First-principles data

At the r2SCAN ΔSCF on r2SCAN+rVV10 geometries level, an O atom (in C5H7NiO2; bonded to C and Ni; one of 2 alike) of the adsorbed product of the step O-H* + Ni(acac)2 → O-Ni(acac)* + Hacac on (101)-oriented α-cristobalite SiO2 with a single-silanol surface concentration of 4.9 × 10¹⁴ cm⁻² (adsorbate coverage of 0.61 per nm²) (remark: its lab check passed, but had no case like this; the product may have lower forms) shows an O 1s core ionization energy (relative to the vacuum level of the surface with no adsorbate, calibrated using one experimental peak) of 537.55 eV, an O 1s CLS relative to the substrate component of -0.43 eV, an initial-state contribution to the O 1s core-level shift relative to the substrate peak of 0.22 eV and an O 1s core-level shift from the substrate line (final-state part only) of -0.65 eV.
At the HSE06 hybrid DFT level, titanium on the magnesium site adjacent to aluminum on the magnesium site (Ti_Mg–Al_Mg) in rock-salt MgO (charge +1, spin 1, about C2v symmetry, nucleus: O with 1 Al at 1.96 Å and 5 Mg at 2.10 to 2.25 Å, 4.59 Å from the atom with the most spin, mean of 2 alike) shows an isotropic ¹⁷O hyperfine constant A_iso of -0.41 MHz, a ¹⁷O anisotropic HFCC A_aniso (A∥ = A_iso + 2A_aniso) of -0.14 MHz, a CQ(¹⁷O) of -1.63 MHz, a nuclear quadrupole coupling asymmetry η of 0.10 and a spin density integrated over the atom's Voronoi cell of 0.001 electrons.
At the r2SCAN meta-GGA level, an In atom (bonded to 4 O; to 5 O without the defect; 3.34 Å from the defect) at two interstitial H from a split H2 (charge 0; as one H on metal and a hydroxyl; the metals nearest to either H are In at 1.7 Å, In at 2.7 Å, In at 2.8 Å, In at 2.9 Å and In at 3.2 Å) in amorphous In2O3 (remark: such values missed their lab check, which had only other elements; a learned potential made the glass; includes a lasting rearrangement of the glass) shows a C_Q(¹¹⁵In) of 293 MHz and an asymmetry parameter of the nuclear quadrupole interaction of 0.81.
According to transition-state theory on r2SCAN+rVV10, the reaction W-O + NH3 → W-NH2 + H-O of one molecule with one W-O bond in a-WO3 (one site picked for a low-lying product, d(W–O) = 1.83 Å, ∠W–O–W = 112°, attacked W bound to 6 O, leaving O to 2 W) (remark: not checked against measurements; a learned potential made the glass; other bonds change too; its cells are open ones, with large voids; may be several orders of magnitude too high; the search is unsure in glasses with a metal; the attacked bond doesn't fully break; no tunnelling or back reaction) has a log10 of the rate constant in s⁻¹ from the pre-reaction complex at 25 °C of -9.4 and a base-10 logarithm of the per-bond reaction rate in s⁻¹ under equilibrium with the gas phase (p = 1 bar, T = 25 °C) of -9.4.
At the PBEsol on HSE06 geometries level, gold on the gallium site (Au_Ga) in zinc-blende GaP in F-43m, #216 (charge +1, spin 3/2, about Td symmetry, nucleus: Ga with 4 P at 2.35 to 2.37 Å, 3.85 Å from the atom with the most spin, mean of 12 alike) (remark: the ground state is unsure; a mean over unlike nuclei or directions; not a gapped ground state in this method) shows a spin density integrated over the atom's Voronoi cell of 0.018 electrons.
At the HSE06 hybrid DFT level, an O vacancy with 2 N in place of 2 O beside it near the interface of orthorhombic Hf0.5Zr0.5O2(100) on amorphous Al2O3 (0.0 Å into the a-Al2O3 from interface 1) (remark: one site in one model; this method missed its lab check) shows an isotropic Zr-91 hyperfine coupling constant of the atom with the largest spin density, charge state -1 of -104.9 MHz.
At the r2SCAN on r2SCAN+rVV10 geometries level, a surface O atom (bonded to 3 Hf, and to Ti of the adsorbate; 1.2 Å below the adsorbate-free surface's top heavy atom) beside intact adsorbed Ti(OiPr)4 on hydroxylated monoclinic HfO2 (-111) facet with 2.3 terminal OH and 2.3 μ-OH groups per nm² (adsorbate coverage of 0.57 per nm²) shows a ground-state QTAIM charge of O of -1.33 e and a Bader charge on core-ionised O, counting the hole's positive charge of -0.82 e.
At the LAK on r2SCAN geometries level, a Ga atom (bonded to 4 O; 3.85 Å from the defect) at an O vacancy (charge +2; the missing O was bonded to 3 In; nearest metals In at 2.5 Å, In at 2.6 Å, In at 3.0 Å, Zn at 3.2 Å and Zn at 3.4 Å) in amorphous In-Ga-Zn oxide (In:Ga:Zn = 3:1:2) (remark: such values missed their lab check; a learned potential made the glass) shows a ⁷¹Ga NMR quadrupolar coupling parameter C_Q of -9.2 MHz.
According to r2SCAN meta-GGA, Y at the coincidence interface of Mo(001) with TiN(001) (substituting on the most compressed Mo site, one solute atom per 0.79 nm², matched at 8:9 surface cells, rotated by 45°, TiN strained by -0.7% and -0.7%) (remark: not checked against measurements; an idealized interface, with no sites tried inside the TiN) has an E_seg vs. substitutional solute in bulk Mo (E_seg < 0: segregation favored) of -0.44 eV.
According to r2SCAN ΔSCF on r2SCAN+rVV10 geometries, a Cl atom (bonded to Al of the surface; accepting 2 H bonds from O) of reacted SiMe3Cl (split into C3H9Si (on O) and Cl (on Al)) on hydroxylated (1-102) surface of α-Al2O3 with OH coverages of 4.1 nm⁻² (terminal) and 4.1 nm⁻² (bridging) (adsorbate coverage of 0.82 per nm²) (remark: not checked against measurements; other products may be lower) has a core-level shift (CLS) of Cl 2p3/2 with respect to Cl bound to Si in the free chlorotrimethylsilane molecule of -1.69 eV, an initial-state part of the Cl 2p3/2 shift (relative to Cl bonded to Si in gaseous SiMe3Cl) of -0.58 eV and a final-state (screening) part of the Cl 2p3/2 shift (relative to Cl bonded to Si in gaseous SiMe3Cl) of -1.11 eV.
According to LDA on r2SCAN+rVV10 geometries, a shorted capacitor of polar (Pca21) Hf0.5Zr0.5O2 (001) between W(110) electrodes (8 cation planes thick, ordered alloy, bcc W strained to fit the film, single domain, polarization counted from cubic fluorite, with Si in place of all the outermost cations at its top interface, at the bottom electrode) (remark: the same calculation in r2SCAN+rVV10 missed its lab check; an interface reacted; includes any change in the interface's bonding) has a switching-induced shift of the electron injection barrier (P away from minus toward the electrode) of -0.51 eV.
According to RPBE at r2SCAN's lattice, nitrogen on the oxygen site adjacent to calcium on the zirconium site (N_O–Ca_Zr) in monoclinic ZrO2 (charge state +1, 3-fold coordinated O site, C1 symmetry) has a N-O bond distance at the defect site of 1.266 angstrom.
According to r2SCAN meta-GGA, near-interfacial oxygen vacancy in the HfO2/Ge(001) system (1.2 Å into the amorphous HfO2 from interface 1, the upper (001) face of Ge against HfO2, at a site bonded to 1 Ge + 1 Hf) (remark: one site in one model; one charge is only metastable; not converged with the cell's size; the same calculation in HSE06 missed its lab check) has a (+1/0) charge transition level above the Ge VBM of -0.19 eV.
According to rev-vdW-DF2, solid Lu(C15H26NSi)(C4H14NSi2)2 (C15H26NSi has SMILES Cc1c(C)c(C)[c-]([Si](C)(C)N2CCCC2)c1C, C4H14NSi2 has SMILES C[SiH](C)[N-][SiH](C)C) (molecular crystal, space group P21/c, 4 formula units per primitive cell) (remark: this method missed its lab check on differences between like compounds; this functional's sublimation energies depend on the pseudopotentials) has a sublimation energy excluding zero-point and thermal contributions of 167.1 kJ/mol, a latent heat of sublimation at 298 K, estimated by subtracting 2RT from the static energy of 162.1 kJ/mol, an energy required to separate the crystal into isolated molecules frozen at their crystal geometry of 178.7 kJ/mol and a molecular relaxation energy (gas-phase minimum minus isolated molecule at its crystal geometry) of -11.7 kJ/mol.
According to DFT (PBEsol), monoclinic Hf0.5Zr0.5O2 of space group P21/c doped with Sc at a 6.25% cation-site fraction and H at a 3.12% anion-site fraction (fully relaxed, single Hf15Zr15Sc2O62H2 SQS) has a tr(ε^S)/3 (static, relative) of 18.8, a smallest principal value of εr^S (static) of 15.8, an intermediate principal static κ at fixed strain of 19.6 and an ε_max^S (static, largest principal value) of 21.1.
According to r2SCAN+rVV10, bare GaN(10-10) following chlorine adsorption, 12.2 × 10¹⁴ cm⁻² Cl added (cell area 0.99 nm²) (remark: a rebuilt layer, which a real surface needn't reach; from a provisional projection) has a mean ICOHP per Cl-Ga bond, added Cl with 2 Ga neighbors of -4.76 eV and a mean BO(Cl–Ga) by ICOBI, added Cl bonded to 2 Ga of 0.58.